Simulation summary

Formula & Space group & Case & Theory & Remark & Result \\
\hline
alpha-quartz silica & - & Mg_Si-Naᵢ, global-minimum configuration found for each charge state & HSE06 & not checked against measurements & lowest diagonal component of the elastic dipole tensor in its principal axes, for charge state -1 and a Fermi level at the valence band edge (positive if it swells the crystal) 2.4 eV; elastic dipole tensor, middle principal component, q = -1, EF at VBM, positive if the defect expands the lattice 3.9 eV; highest principal component of the elastic dipole tensor, P_max (charge state -1, Fermi level at the valence band maximum, positive for expansion of the host) 13.7 eV \\
clean m-ZrO₂(-111) & - & Si atom (bonded to 4 Cl, and to O of the surface) of intact adsorbed SiCl4, adsorbate coverage of 0.75 per nm² & r²SCAN on r²SCAN+rVV10 geometries & at best metastable, as a reacted form is lower & ground-state q_Bader(Si) 2.93 e; q_Bader(Si) with the core hole (hole charge included) 2.33 e; increase in the adsorbate's Bader electron population with the core hole (an overestimate of the charge transfer) 0.30 \\
HZO & #7 & N_O-Si_Hf, polar o-phase, (001) planes stacked Hf/Zr/Hf/Zr, q = +3, O site with 2 × d(Hf–O) of 2.04–2.13 Å and 1 × d(Zr–O) of 2.17 Å & r²SCAN & such values missed their lab check, which had only other elements & initial-state chemical shift of the zirconium 3d binding energy for one atom 3.3 Å from the centre of the defect, referenced to the perfect lattice 0.44 eV; initial-state chemical shift of the hafnium 4f binding energy for one atom 3.3 Å from the centre of the defect, referenced to the perfect lattice 0.40 eV; initial-state chemical shift of the zirconium 3d binding energy for one atom 3.5 Å from the centre of the defect, referenced to the perfect lattice 0.63 eV \\
GaAs (111)A (clean, 2x2 reconstruction) & - & reaction As4(g) → As4* (adsorption of a growth species), 1.66 nm² slab cell & r²SCAN+rVV10 & not checked against measurements & adsorption energy E_ads (negative if bound) -0.63 eV \\
amorphous 5:1:6 indium-gallium-zinc oxide & - & O atom (neighbours Ga at 1.84 Å (which has 4 O), Zn at 2.01 Å (4 O), In at 2.11 Å (5 O); 3.6 Å from the defect) at an O vacancy holding one H (charge -1; as H on metal; the missing O was bonded to 4 Zn; nearest metals Zn at 1.8 Å, Zn at 1.9 Å, Zn at 2.1 Å, Zn at 2.1 Å and Ga at 3.5 Å) & r²SCAN & not checked against measurements; a learned potential made the glass; it may ionize in a larger cell; metals trap two of the electrons, and in HSE06 such forms are almost never as stable as charge +1; without the cell's charged background, about 0.2 eV higher per unit of positive charge; with the core hole its sign may differ & O 1s binding energy shift in the initial-state approximation, relative to the O mean in the pristine film 0.14 eV; initial-state O 1s core-level binding energy shift relative to the same atom in the defect-free structure -0.75 eV \\
monoclinic hafnia & - & Zr_Hf-Zr_Hf, charge -1, spin 1/2, about C1 symmetry, nucleus: Hf with 7 O at 2.05 to 2.25 Å, 5.76 Å from the atom with the most spin & DD-PBE0 on HSE06 geometries & - & Voronoi spin population of the atom 0.007 electrons \\
amorphous In-Ga-O with In:Ga = 2:1 & - & In atom (bonded to 6 O at 2.10 to 2.30 Å), sample 5, generated by quenching, no defect introduced & HSE06 on r²SCAN geometries & such values missed their lab check, which had only other elements; a learned potential made the glass & C_Q(¹¹⁵In) -154 MHz \\
amorphous Ga-Zn oxide (Ga:Zn = 1:5) & - & O atom (bonded to 4 Zn; 3.59 Å from the defect) (the higher in coupling of 2 such) at interstitial H (charge -1; as a hydroxyl; nearest metals Zn at 2.3 Å, Zn at 2.5 Å, Zn at 2.8 Å, Zn at 3.0 Å and Zn at 3.4 Å) & HSE06 on r²SCAN geometries & such values missed their lab check; a learned potential made the glass; metals trap two of the electrons, and in HSE06 such forms are almost never as stable as charge +1; includes a lasting rearrangement of the glass & ¹⁷O C_Q 2.57 MHz \\
CH₃CH(CH₃)NC(CH₂)NC(CH₃)CH₃ on η2-CuAl(001) with mixed Al/Cu termination (cell axes ordered b < c < a) & - & - & rev-vdW-DF2 & - & shortest C–Cu bond length between adsorbate and surface 2.19 Å; shortest N–Al bond length between adsorbate and surface 1.89 Å; shortest C–Al bond length between adsorbate and surface 2.10 Å; longest C–C bond in the adsorbed species 1.54 Å; r_max(C–N), adsorbate-internal bonds 1.49 Å \\
SiO₂/4H-SiC(1-100) interface & - & C atom (bonded to 1 C at 1.50 Å and 3 Si at 1.92 to 1.98 Å; bonded to the added C; 1.4 Å into the 4H-SiC from the interface) at C on Si's site (charge +1; spin moment 1 μB; 2.3 Å into the 4H-SiC from the interface) in a stack & HSE06 ΔSCF & atoms' shifts narrowly missed their lab check; one small model of the interface; the mean of any spin-split line & C 1s binding energy shift with respect to the same atom without the defect 1.55 eV \\
zircon-type hafnium silicate & - & F_O-N_O, charge 0, atom: Si with 1 N at 1.62 Å, 2 O at 1.62 Å and 1 F at 1.72 Å, 1.6 Å from the defect & PBEsol ΔSCF on r²SCAN geometries & such values missed their lab check; the frozen core may make Si's shifts 10 to 20% too large & EB(Si 2p) − EB(Si 2p, perfect crystal) -0.12 eV \\
clean AlN(000-1)-2×2 with Al adatoms & - & reaction GaCl3(g) → GaCl2* + Cl* (dissociative adsorption; GaCl2 goes to the N rest atom and Cl to the Al adatom) at an adatom and the nearest rest atom (bare Al and bare N), 1.00 nm² cell & rev-vdW-DF2//r²SCAN+rVV10 & r2SCAN+rVV10 missed its lab check on barriers & energy barrier measured from the adsorbed state 0.37 eV; saddle-point energy relative to the separated reactants -4.50 eV \\
(110) face of AlAs, otherwise bare & - & reaction Cl* + H* → HCl(g) (recombinative desorption) at two bonded surface atoms (Al-Cl and As-H), periodic cell with a 1.36 nm² cross section & r²SCAN+rVV10 & charges from the smooth valence density & Bader charge on the reacting As atom in the transition state -1.71 e; Bader charge on the reacting Al atom in the transition state 2.02 e; Bader charge on the reacting H atom in the transition state 0.25 e; Bader charge on the reacting Cl atom in the transition state -0.57 e \\
interstitial H in amorphous In-W-Zn oxide (In:W:Zn = 3:1:2) & - & Fermi level at the conduction band minimum, against ½H2 & r²SCAN & a learned potential made the glass; the activation energy is too high, to judge by measurements on In-Ga-Zn oxides & standard deviation over samples of the minimum E_form plus long-range migration barrier, charge state +1 0.05 eV \\
near-interface N-Si2 dangling bond in the Si₃N₄/Si(001) system & - & 3.0 Å into the amorphous Si3N4 from interface 1, total charge 0, reaction: N-H + H′2 → N-H′ + HH′ & HISS + transition-state theory with a kT/h prefactor & one path at one site in one model; not checked against measurements & log10 of the zero-point-energy-corrected forward reaction frequency in Hz (s⁻¹) at 125 °C -14.7; log10 of the zero-point-energy-corrected forward reaction frequency in Hz (s⁻¹) at 400 °C -3.2 \\
Rh(111) (clean surface) & - & surface Rh atom (bonded to 9 Rh, and to Cl and Ta of the adsorbate; 0.1 Å above the adsorbate-free surface's top heavy atom; one of 2 alike) beside the adsorbed product of the step TaCl5 → TaCl4* + Cl*, adsorbate coverage of 1.01 per nm² & r²SCAN on r²SCAN+rVV10 geometries & the product may have lower forms & ground-state q_Bader(Rh) -0.04 e; q_Bader(Rh) with the core hole (hole charge included) -0.14 e \\
bilayer of GaSe-type In2SeTe (Se-In-In-Te from the bottom) on GaSe-type In2SeTe (Te-In-In-Se from the bottom) midway between AbbA BaaB and AbbA CbbC stacking & - & stacking sequence read from the bottom up, capital letters denote anions & r²SCAN+rVV10 & not checked against measurements & total energy relative to AbbA BaaB stacking 22.73 meV per unit cell; interlayer spacing d (between the facing atomic planes) 3.207 Å \\
IGZO & #10 & Oᵢ-Oᵢ, no cation disorder, net spin moment per supercell 1 μB in charge state +1 and 0 μB in charge state 0 & r²SCAN & one charge is never the lowest (negative U); the pair isn't bound at some charges; one charge would lose its carrier to a band; such energies were too low in their lab check & vertical emission energy for radiative capture of an electron by the defect in charge state +1 0.64 eV; vertical photoionisation energy for hole release from charge state +1 1.15 eV \\
dimolybdenum carbide & #60 & vacancy-assisted magnesium migration, Mo-site substitution plus Mo vacancy, a < c < b cell convention, element-rich limits at the elemental phases or spontaneous vacancy onset, ignoring other compounds & r²SCAN & this method missed its lab check; diffusion in real samples may be far faster & activation energy for diffusion including vacancy formation in the molybdenum-rich limit 5.09 eV; activation energy for diffusion including vacancy formation in the carbon-rich limit 4.84 eV \\
zinc-blende GaSb & F-43m & Ga on Sb's site, in its lowest form at each charge & r²SCAN & not checked against measurements & V_rel (q = -1, EF = VBM) -10.1 Å³; relaxation volume in charge state -1 with the Fermi level at the conduction band minimum -32.7 Å³; rate of change of the formation energy with equibiaxial tensile strain in (001), charge -1, Fermi level at the top of the valence band 39 meV/%; minimum ∂E_form/∂ε over orientations, uniaxial tension along [110] with lateral relaxation, charge state -1, Fermi level at Ev -2 meV/%; maximum strain derivative of the defect formation energy over orientations, uniaxial tension along [110], charge state -1, Fermi level at the VBM 40 meV/% \\
carbon & #227 & As_C-Cᵢ, charge +2, spin 1/2, about Cs symmetry, nucleus: C with 4 C at 1.52 to 1.55 Å, 2.29 Å from the atom with the most spin, mean of 2 alike & r²SCAN on HSE06 geometries & in a test radical the isotropic part was over 25% off the all-electron value & ¹³C Fermi contact term a 33.9 MHz; ¹³C anisotropic hyperfine parameter b (A∥ = a + 2b) 5.20 MHz \\
amorphous In-Zn-O with In:Zn = 1:1 & - & Zn atom (neighbours O at 1.98, 1.99 and 2.01 Å; H at 1.61 Å; nearest metal Zn at 2.92 Å; 1.61 Å from the defect) at interstitial H (charge -1; as H on metal; nearest metals Zn at 1.6 Å, In at 2.0 Å, In at 2.7 Å, Zn at 2.7 Å and Zn at 2.8 Å) & r²SCAN & such values missed their lab check; a learned potential made the glass; usually not the lowest form at this charge; includes a lasting rearrangement of the glass & C_Q(⁶⁷Zn) -13.1 MHz; electric field gradient asymmetry parameter 0.69 \\
Ge(100)-(2×1), with one H on each dimer atom & - & band of the C-H stretch of CH2 bonded to C and N (the lower in wavenumber of 2 such; one mode per cell) at the reacting site after the step Ge-H* + Hf(NEtMe)4 → Ge-NEtMe* + HfH(NEtMe)3, 1.3 nm² cell & r²SCAN+rVV10 & the product may have lower forms & vibrational frequency in the harmonic approximation 2886 cm^-1; ν_anh (Morse estimate) 2751 cm^-1; harmonic frequency of the deuterated isotopologue (D replacing H) 2106 cm^-1 \\
BAs (F-43m) at 3.12% Ge occupancy of the As site (1.1×10²¹ Ge atoms per cm³) & - & non-SOC calculation, ordered array of neutral impurities, host at its undoped r2SCAN lattice constants & LAK on r²SCAN geometries & the same calculation in HSE06 missed its lab check & computed dopant-induced band-gap change ΔEg between host-derived band edges -0.071 eV \\